Formula & Space group & Theory & Reflection dip wavelength λ$_{dip}$ [nm] & Reflectance at the local minimum of the reflection spectrum [%] \\
\hline
La$_{4}$Pd$_{12}$Ga & Im-3m & DFT (r2SCAN) & 680 & 43 \\